DFT results

crystal, symmetry, system, functional, remark, E_f [eV per atom], experiment
sodium silver oxide (NaAgO), "F-43m, no. 216", -, r2SCAN, -, -0.65, -
TaNb2CN2, C2/m, -, PBEsol, doubtful: it includes the strain energy of another functional's geometry, -1.01, -
tin silicide (SnSi5), "P3m1, no. 156", -, PBEsol, -, 0.10, -
zirconium titanium nitride (ZrTi2N3), "P-3m1, no. 164", "P-3m1-ordered, unlike-pair fraction 17%", PET-OMat-S (machine-learned potential), -, -1.75, -
tantalum niobium vanadium carbide (TaNb2VC2), "Cm, no. 8", -, PBEsol, doubtful: it includes the strain energy of another functional's geometry, -0.52, -
Al3In2BN6, "Cm, no. 8", -, SevenNet-0 (machine-learned potential), -, -0.68, -
Sr-Ag-Au-Bi compound Sr2AgAuBi2, "P-6m2, no. 187", -, PET-OMat-S (machine-learned potential), -, -0.65, -
SiO2, I41/amd, -, LDA, doubtful: it includes the strain energy of another functional's geometry, -3.06, SiO2 (amorphous): formation enthalpy -903.49 kJ/mol (298.15 K)
tantalum molybdenum selenide (TaMoSe4), "P-6m2, no. 187", -, PBE+D3(BJ), -, -0.73, -
Sn4C9Si3, "P3m1, no. 156", -, PBEsol, -, 0.93, -
Hg3Mg3S4Se2, "Cm, no. 8", -, SevenNet-l3i5 (machine-learned potential), -, -0.65, -
SiIn, F-43m, -, r2SCAN+rVV10, doubtful: it includes the strain energy of another functional's geometry, 0.48, -
BiSe2, P63/mmc, -, vdW-DF-cx, doubtful: it includes the strain energy of another functional's geometry, -0.06, -
hafnium selenide (HfSe2), "P21/c, no. 14", -, LDA, -, -1.24, -
indium gallium nitride (In5Ga2N7), "R3m, no. 160", -, LDA, doubtful: it includes the strain energy of another functional's geometry, -0.31, -
HCoS2, "Cmcm, no. 63", -, LDA, -, -0.50, -
SiC, "P63/mmc, no. 194", -, revPBE, doubtful: it includes the strain energy of another functional's geometry, 0.53, "SiC (cubic, beta, F-43m): formation enthalpy -65.3 kJ/mol, or -0.338 eV/atom (298.15 K)"
ordered InP0.25As0.5Sb0.25, "Pm, no. 6", -, r2SCAN, doubtful: it includes the strain energy of another functional's geometry, -0.32, -
gold manganese tin sulfide (Au2MnSnS4), "I-42m, no. 121", -, PBEsol, -, -0.18, -
As2SbTe3, P3m1, -, PET-OMat-S (machine-learned potential), doubtful: it includes the strain energy of another functional's geometry, 0.00, -
Mn-Fe-Pd-Ni compound MnFe2Pd4Ni5, "Pmmm, no. 47", -, PBEsol, -, -0.08, -
Fe-Pt-Ni compound FePt2Ni, "P4/mmm, no. 123", -, PBE, -, -0.22, -
niobium tungsten titanium sulfide (NbWTiS6), -, two-dimensional structure, PBE, -, -0.98, -
In2Ti4CO, "P-3m1, no. 164", -, r2SCAN, -, -1.13, -
In2Ga3As3Bi2, R3m, -, LDA, -, -0.04, -
Nb3AsP2, "C2, no. 5", -, r2SCAN, -, -0.99, -
Fe-Co-Pt-Ni compound Fe3Co4PtNi4, "Pmm2, no. 25", -, SevenNet-0 (machine-learned potential), -, -0.05, -
FeCo2PdNi4, P-4m2, -, MACE-MPA-0 (machine-learned potential), -, 0.00, -
ZnGeN2, P3m1, -, PBE, doubtful: it includes the strain energy of another functional's geometry, 0.02, -
scandium gallium yttrium nitride (ScGa2Y3N6), "C2/m, no. 12", -, rSCAN, doubtful: it includes the strain energy of another functional's geometry, -1.30, -
NiRbP3O9, "R3, no. 146", -, PBE, -, -2.00, -
ordered PbZr0.5Ti0.5O3, "Pmm2, no. 25", -, revPBE, doubtful: it includes the strain energy of another functional's geometry, -2.23, -